Calculated properties

crystal & space group & functional & enthalpy of mixing ΔH_mix from the P42/mnm end members BeSe and BeTe [meV/atom] \\
\hline
Be4TeSe3 & Amm2 & GFN1-xTB (tight binding) & 34.75 \\